Calculated properties

Cd1 Hg1 Te2 (#156); r2SCAN+rVV10; one-dimensional rms displacement of Hg atoms at 0 K: 0.049 Å; one-dimensional rms displacement of Cd atoms at 0 K: 0.050 Å; one-dimensional rms displacement of Te atoms at 0 K: 0.043 Å
Hf1 S1 Se1 (#11); r2SCAN+rVV10; one-dimensional rms displacement of Hf atoms at 0 K: 0.034 Å; one-dimensional rms displacement of Se atoms at 0 K: 0.040 Å; one-dimensional rms displacement of S atoms at 0 K: 0.048 Å
Ag1 Cl3 Cs2 (#62); r2SCAN+rVV10; one-dimensional rms displacement of Cs atoms at 0 K: 0.050 Å; one-dimensional rms displacement of Ag atoms at 0 K: 0.056 Å; one-dimensional rms displacement of Cl atoms at 0 K: 0.067 Å
TlAcI (R-3m); r2SCAN+rVV10; one-dimensional rms displacement of Tl atoms at 0 K: 0.036 Å; one-dimensional rms displacement of Ac atoms at 0 K: 0.035 Å; one-dimensional rms displacement of I atoms at 0 K: 0.047 Å
O12 Sc6 Te1 (#148); r²SCAN; one-dimensional rms displacement of Sc atoms at 0 K: 0.041 Å; one-dimensional rms displacement of Te atoms at 0 K: 0.027 Å; one-dimensional rms displacement of O atoms at 0 K: 0.054 Å
K1 Na2 Sb1 (#225); r2SCAN+rVV10; one-dimensional rms displacement of K atoms at 0 K: 0.070 Å; one-dimensional rms displacement of Na atoms at 0 K: 0.077 Å; one-dimensional rms displacement of Sb atoms at 0 K: 0.044 Å
BaBr2·2H2O (#15); r²SCAN; one-dimensional rms displacement of Ba atoms at 0 K: 0.044 Å; one-dimensional rms displacement of O atoms at 0 K: 0.075 Å; one-dimensional rms displacement of H atoms at 0 K: 0.152 Å; one-dimensional rms displacement of Br atoms at 0 K: 0.054 Å
HfZrTiPd4As4 (Pm); r²SCAN; one-dimensional rms displacement of Hf atoms at 0 K: 0.031 Å; one-dimensional rms displacement of Zr atoms at 0 K: 0.036 Å; one-dimensional rms displacement of Ti atoms at 0 K: 0.044 Å; one-dimensional rms displacement of Pd atoms at 0 K: 0.038 Å; one-dimensional rms displacement of As atoms at 0 K: 0.038 Å
spinel CdCr2S4 (Fd-3m); r²SCAN; one-dimensional rms displacement of Cd atoms at 0 K: 0.040 Å; one-dimensional rms displacement of Cr atoms at 0 K: 0.041 Å; one-dimensional rms displacement of S atoms at 0 K: 0.048 Å
neodymium chromite (#62); r2SCAN+U; one-dimensional rms displacement of Nd atoms at 0 K: 0.032 Å; one-dimensional rms displacement of Cr atoms at 0 K: 0.034 Å; one-dimensional rms displacement of O atoms at 0 K: 0.054 Å
KNaPrTaO5 (P4/nmm); r²SCAN; one-dimensional rms displacement of K atoms at 0 K: 0.069 Å; one-dimensional rms displacement of Na atoms at 0 K: 0.059 Å; one-dimensional rms displacement of Pr atoms at 0 K: 0.033 Å; one-dimensional rms displacement of Ta atoms at 0 K: 0.029 Å; one-dimensional rms displacement of O atoms at 0 K: 0.059 Å
As6 O24 Sr1 Ti4 (#148); r²SCAN; one-dimensional rms displacement of Sr atoms at 0 K: 0.055 Å; one-dimensional rms displacement of Ti atoms at 0 K: 0.040 Å; one-dimensional rms displacement of As atoms at 0 K: 0.036 Å; one-dimensional rms displacement of O atoms at 0 K: 0.062 Å